First-principles data

Crystal & Space group & System & Method & Total hafnium spin population [electrons] & Total niobium spin population [electrons] & Total oxygen spin population [electrons] & Total yttrium spin population [electrons] \\
\hline
monoclinic HfO2 & P21/c & Nb on Hf's site next to Y on Hf's site, charge -1, spin 1/2, about C1 symmetry & PBEsol on HSE06 geometries & 0.09 & 0.67 & 0.24 & 0.00 \\